DFT results

FrK2AgAu2As2 (C2/m) by PET-MAD-S 1.6+D3(BJ) (machine-learned potential) -> atomic volume 28.9 A^3/atom
BaAl2Hf2O8 (P-3) by PBEsol -> electron effective mass m* 0.50 m_e
AgCu4NiBi2 (Pm) by PET-OMat-S (machine-learned potential) -> Voigt–Reuss–Hill shear modulus 25.21 GPa, modulus of elasticity (Hill average) 69.21 GPa, ν (Hill average) 0.373, polycrystalline longitudinal sound velocity 3.466 km/s, transverse acoustic velocity vT in polycrystalline form 1.562 km/s, elastic-constant Debye temperature TD 204.6 K
NaBaPbNbO6 (F-43m) by r2SCAN -> electron effective mass m* 0.29 m_e
ErZrCo2 (Fm-3m), -3% biaxial strain in the (110) plane by PBEsol -> atomic volume 15.7 A^3/atom
Bi2SO5 (Cm), at 5 GPa by HSE06+BSE -> binding energy of the lowest zero-momentum exciton 0.363 eV, spectral position of the lowest-energy bright exciton 3.805 eV, refractive index at 589 nm including excitonic effects 2.467
Pt2Cu2Zn (R-3m) by r2SCAN -> compression modulus 191 GPa
CoPt5Cu4 (P4/mmm) by PBEsol -> C13 197.8 GPa, C33 264.8 GPa, C44 109.9 GPa, largest local magnetic moment (spin contribution) 1.987 μ_B, ν (Hill average) 0.340, polycrystalline longitudinal sound velocity 4.595 km/s
InGaPSb (P222_1), lattice fixed to that of InAlPSb by PBEsol -> Voigt–Reuss–Hill shear modulus 29.85 GPa, modulus of elasticity (Hill average) 76.09 GPa, ν (Hill average) 0.275, polycrystalline longitudinal sound velocity 4.303 km/s, transverse acoustic velocity vT in polycrystalline form 2.398 km/s, elastic-constant Debye temperature TD 265.1 K
Cd2Mg6S5Te3 (P3m1) by r2SCAN -> electron effective mass m* 0.29 m_e
ZrSnPt2Se8 (P1) by PET-OMat-S (machine-learned potential) (remark: doubtful: it includes the strain energy of another functional's geometry) -> ΔEf -0.59 eV per atom
LaCdPO (R-3m) by TASK -> electron effective mass m* 0.98 m_e
ZrTaNb6 (Amm2) by r2SCAN -> length of lattice vector a 4.640 Å, unit-cell parameter b 6.724 Å, lattice constant c 9.528 Å, ρ_calc 9.267 g cm⁻³, average nearest-neighbor distance 2.839 Å
C4H3Cl2NS (P2_1/c) by LDA -> electron effective mass m* 1.78 m_e
PtAgF6 (R-3), at p = 4 GPa by r2SCAN -> length of lattice vector a 4.929 Å, lattice constant c 14.33 Å, ρ_calc 6.888 g cm⁻³, average nearest-neighbor distance 1.967 Å, shortest Ag nearest-neighbour distance 2.232 Å, maximum distance from Ag to its first-shell neighbors 2.232 Å
CaCo5 (P6/mmm) by MGGAC (remark: doubtful: the cells may be in different spin or electronic states, so their differences needn't come from the stated change) -> net spin moment 1.44 μ_B/atom